First-principles data

amorphous In-Ga mixed oxide with a molar In-to-Ga ratio of 2:1, O atom (neighbours In at 2.10 Å (which has 6 O), In at 2.18 Å (6 O), In at 2.20 Å (4 O), In at 2.22 Å (6 O); 2.53 Å from the defect) at interstitial H (charge -1; as H on metal; nearest metals In at 1.8 Å, In at 2.3 Å, Ga at 2.5 Å, In at 3.2 Å and Ga at 3.5 Å)
functional: HSE06 on r²SCAN geometries
remark: such values missed their lab check; a learned potential made the glass; usually not the lowest form at this charge
quadrupole coupling C_Q of ¹⁷O: -1.76 MHz
field-gradient asymmetry η: 0.48

amorphous In-Ga-Zn oxide (In:Ga:Zn = 5:1:6), O atom (bonded to 2 In and 2 Zn; 3.86 Å from the defect) at an O vacancy with one H 2.4 Å away (charge -1; as H on metal; the missing O was bonded to 1 In and 2 Zn; the metals nearest to the vacant site are Zn at 1.5 Å, Zn at 1.6 Å, In at 2.4 Å, Zn at 2.8 Å and Zn at 2.9 Å)
functional: LAK on r²SCAN geometries
remark: such values missed their lab check; a learned potential made the glass; it may ionize in a larger cell; metals trap two of the electrons, and in HSE06 such forms are almost never as stable as charge +1
quadrupole coupling C_Q of ¹⁷O: 5.83 MHz

amorphous Ga-Zn mixed oxide with a molar Ga-to-Zn ratio of 1:1, O atom (bonded to 2 Ga and 1 Zn at 1.83 to 1.95 Å) (the higher in coupling of 2 such), pristine, quenched model 3
functional: r²SCAN
remark: such values missed their lab check; a learned potential made the glass
quadrupole coupling C_Q of ¹⁷O: 5.10 MHz
field-gradient asymmetry η: 0.79

amorphous InGaZnO_x (In/Ga/Zn molar ratio 3/2/1), O atom (bonded to 3 In and 1 Zn; 3.49 Å from the defect) at an O vacancy holding two H (charge 0; as two H on metals; the missing O was bonded to 3 In and 1 Ga; nearest metals In at 2.1 Å, Ga at 2.2 Å, In at 2.4 Å, In at 2.4 Å and Ga at 3.7 Å)
functional: HSE06 on r²SCAN geometries
remark: such values missed their lab check; a learned potential made the glass
quadrupole coupling C_Q of ¹⁷O: 3.85 MHz

amorphous In-Ga mixed oxide with a molar In-to-Ga ratio of 3:1, O atom (bonded to 2 In and 1 Ga; 3.32 Å from the defect) at an O vacancy with one H 3.6 Å away (charge -1; as H on metal; the missing O was bonded to 3 In and 1 Ga; the metals nearest to the vacant site are Ga at 1.3 Å, In at 1.7 Å, In at 2.6 Å, In at 2.6 Å and In at 3.7 Å)
functional: LAK on r²SCAN geometries
remark: such values missed their lab check; a learned potential made the glass; metals trap two of the electrons, and in HSE06 such forms are almost never as stable as charge +1
quadrupole coupling C_Q of ¹⁷O: 4.24 MHz

amorphous InGaZnO4 (cooled at 270 K/ps), O atom (bonded to 1 In, 1 Ga and 2 Zn; 3.99 Å from the defect) at an O vacancy (charge +2; the missing O was bonded to 1 In, 1 Ga and 1 Zn; nearest metals Zn at 1.9 Å, In at 2.2 Å, Zn at 2.5 Å, Ga at 3.1 Å and Zn at 3.4 Å)
functional: LAK on r²SCAN geometries
remark: such values missed their lab check; a learned potential made the glass; includes a lasting rearrangement of the glass
quadrupole coupling C_Q of ¹⁷O: 3.25 MHz

amorphous In-Zn mixed oxide with a molar In-to-Zn ratio of 1:5, O atom (neighbours Zn at 1.87 Å (which has 4 O), Zn at 1.89 Å (4 O), In at 2.02 Å (6 O); 2.35 Å from the defect) at an O vacancy holding two H (charge 0; as two H on metals; the missing O was bonded to 2 In and 2 Zn; nearest metals Zn at 2.1 Å, Zn at 2.1 Å, In at 2.2 Å, In at 2.8 Å and Zn at 3.2 Å)
functional: LAK on r²SCAN geometries
remark: such values missed their lab check; a learned potential made the glass
quadrupole coupling C_Q of ¹⁷O: 4.27 MHz
field-gradient asymmetry η: 0.49

amorphous Ga2O3 (a-Ga2O3), O atom (bonded to 3 Ga; 2.77 Å from the defect) at an O vacancy (charge +2; the missing O was bonded to 3 Ga; nearest metals Ga at 1.6 Å, Ga at 2.0 Å, Ga at 2.1 Å, Ga at 3.6 Å and Ga at 3.6 Å)
functional: r²SCAN
remark: such values missed their lab check; a learned potential made the glass; includes a lasting rearrangement of the glass
quadrupole coupling C_Q of ¹⁷O: 5.40 MHz
field-gradient asymmetry η: 0.10